We ran DFT (PBEsol) on WNb2CN2 (010) (space group Amm2, No. 38) (17.7 Å thick film) (remark: doubtful: it includes the strain energy of another functional's geometry) and found that its surface energy γ is 3.41 J/m^2.

We ran PET-OMat-S (machine-learned potential) on the (11-20) surface of Al5PAs3Sb (space group R3m) (8.1 Å film) and found that its surface energy γ is 0.62 J/m^2.

We ran PET-OMat-S (machine-learned potential) on the (11-20) surface of ScAuGa (space group P63mc) (4.4 Å film) and found that its surface energy γ is 1.21 J/m^2.

We ran DFT (PBE) on the (110) surface of chalcopyrite CuInSe2 (space group I-42d) (4.1 Å film) (remark: doubtful: it includes the strain energy of another functional's geometry) and found that its surface energy γ is 0.33 J/m^2.

When the (001) surface of stishovite (SiO2) (space group P42/mnm) (6.7 Å film) is calculated with SevenNet-l3i5+D3(BJ) (machine-learned potential), the surface energy γ is 2.99 J/m^2. Experimentally, SiO2 (phase not stated) has a mean surface energy of 0.307 J/m² (silica).

We ran DFT (PBE) on WMo$_{2}$(001) (space group Fmmm) (thickness t = 13.3 Å) (remark: doubtful: it includes the strain energy of another functional's geometry) and found that its surface energy γ is 2.83 J/m^2.

When Pt$_{2}$SSe$_{2}$Te(010) (space group Cm) (thickness t = 7.6 Å) is calculated with r2SCAN meta-GGA (remark: doubtful: it includes the strain energy of another functional's geometry), the surface energy γ is 1.00 J/m^2.

We ran AM05 on Ca$_{2}$PI(11$\bar{2}$0) (space group R$\bar{3}$m) (thickness t = 12.9 Å) (remark: doubtful: it includes the strain energy of another functional's geometry) and found that its surface energy γ is 0.75 J/m^2.

We ran PET-OMat-S (machine-learned potential) on CsCl-type LuAu(110) (thickness t = 14.8 Å) and found that its surface energy γ is 0.95 J/m^2.

We ran rigid-ion Morse (force field) on B1 MnO(110) (thickness t = 6.3 Å) (remark: not the ground state) and found that its surface energy γ is 1.72 J/m^2.

We ran DFT-LDA on InBi(001) (space group P4/nmm) (thickness t = 14.7 Å) (remark: doubtful: it includes the strain energy of another functional's geometry) and found that its surface energy γ is 0.37 J/m^2.

When CdO(110) (space group F$\bar{4}$3m) (thickness t = 7.3 Å) is calculated with PBE+D3, the surface energy γ is 1.09 J/m^2. When CdO (Fm-3m) is measured, the mean surface energy is 0.5 J/m² (rough surface enthalpy from heat of dissolution of powder, heat of solution calorimetry).

We ran MS2 on A-type Y$_{2}$O$_{3}$(0001) (space group P$\bar{3}$m1) (thickness t = 11.6 Å) (remark: doubtful: it includes the strain energy of another functional's geometry) and found that its surface energy γ is 0.87 J/m^2. As measured, Y2O3 (cubic, Ia-3) has a mean surface energy of 1.66 J/m² (surface enthalpy).

We ran EAM (force field) on the (110) surface of B11 ZrAg (space group P4/nmm) (7.3 Å film) and found that its surface energy γ is 1.28 J/m^2.

We ran DFT (PBEsol) on InAlNSb(11$\bar{2}$0) (space group P3m1) (thickness t = 3.9 Å) and found that its surface energy γ is 0.24 J/m^2.

We ran DFT (PBE) on MgC$_{2}$(001) (space group I4/mmm) (thickness t = 14.1 Å) (remark: doubtful: it includes the strain energy of another functional's geometry) and found that its surface energy γ is 0.97 J/m^2.

We ran DFT (PBEsol) on the (110) surface of HfZrO4 (space group I41/a) (7.1 Å film) and found that its surface energy γ is 1.14 J/m^2.

We ran MACE-MPA-0 (machine-learned potential) on AgInSe$_{2}$(11$\bar{2}$0) (space group P3m1) (thickness t = 6.4 Å) and found that its surface energy γ is 0.19 J/m^2.

We ran PW91 on Ga$_{2}$CO(11$\bar{2}$0) (space group P3m1) (thickness t = 5.0 Å) (remark: doubtful: it includes the strain energy of another functional's geometry) and found that its surface energy γ is 1.29 J/m^2.

When PtNiSi$_{2}$(100) (space group Pmn2$_{1}$) (thickness t = 10.5 Å) is calculated with PET-OMAD-S (machine-learned potential), the surface energy γ is 1.84 J/m^2.

We ran DFT-LDA on the (010) surface of Ga2AlAs3 (space group Imm2) (12.1 Å film) (remark: doubtful: it includes the strain energy of another functional's geometry) and found that its surface energy γ is 0.80 J/m^2.

We ran CHGNet 0.3.0 (machine-learned potential) on PbSnSeTe(11$\bar{2}$0) (space group R3m) (thickness t = 6.6 Å) and found that its surface energy γ is 0.17 J/m^2.

We ran DFT (PBEsol) on AgCuIn$_{4}$(100) (space group I422) (thickness t = 6.8 Å) and found that its surface energy γ is 0.65 J/m^2.

When LiScS$_{2}$(11$\bar{2}$0) (space group R$\bar{3}$m) (thickness t = 3.7 Å) is calculated with PET-OMat-S+D3(BJ) (machine-learned potential), the surface energy γ is 0.94 J/m^2.

We ran LDA+U on wolframite-type MnMoO$_{4}$(001) (thickness t = 7.5 Å) (remark: not the ground state; doubtful: it includes the strain energy of another functional's geometry) and found that its surface energy γ is 1.47 J/m^2.

When LaMn$_{2}$Ge$_{2}$(101) (space group I4/mmm) (thickness t = 3.8 Å) is calculated with MACE-MPA-0 (machine-learned potential), the surface energy γ is 1.36 J/m^2.

When baddeleyite-type TiO$_{2}$(001) (thickness t = 9.9 Å) is calculated with r2SCAN meta-GGA (remark: doubtful: it includes the strain energy of another functional's geometry), the surface energy γ is 0.98 J/m^2. As measured, TiO2 (rutile, P42/mnm) has a mean surface energy of 2.2 J/m² (calorimetry).

When LiPbOI(010) (space group C2/m) (thickness t = 10.1 Å) is calculated with DFT (PBE), the surface energy γ is 0.17 J/m^2.

When θ-TaN(11$\bar{2}$0) (thickness t = 8.8 Å) is calculated with DFT (PBE) (remark: doubtful: it includes the strain energy of another functional's geometry), the surface energy γ is 3.18 J/m^2.

We ran PET-OMat-S (machine-learned potential) on NiAgAl$_{2}$(010) (space group C2/m) (thickness t = 7.1 Å) and found that its surface energy γ is 1.23 J/m^2.

When Pd$_{4}$Ni$_{2}$Si$_{3}$(010) (space group Amm2) (thickness t = 21.2 Å) is calculated with DFT (PBE) (remark: doubtful: it includes the strain energy of another functional's geometry), the surface energy γ is 1.84 J/m^2.

We ran DFT (PBE) on HfZrCN(110) (space group P4/mmm) (thickness t = 6.9 Å) (remark: doubtful: it includes the strain energy of another functional's geometry) and found that its surface energy γ is 1.55 J/m^2.